According to PBEsol, Si substituting for Ge (site 3 of 4) in Zr2CuGe4 (Cmcm) (12.5% Si) has a near-Fermi-level density of states (DOS, window half-width ≈ 0.4 eV) of 0.294 states/eV per atom.